DFT results

[revPBE] NaLiTiMoO₆ (space group R3) (remark: doubtful: it includes the strain energy of another functional's geometry): formation energy referenced to the R3 phases of Li₂TiMoO₆ and Na₂TiMoO₆ = 12.03 meV atom⁻¹